Computed values

Q: What does RPBE on rescaled PBEsol geometries give for the W impurity on the (111) surface of Cu in Fm-3m, No. 225 (terrace adsorption of atomic W, line density 1 per 7.6 Å of step, non-reconstructed (332) vicinal face with close-packed B steps (triangular risers), 11.7 Å terrace width)?
A: The W site moment, m(W) is 2.6 μB.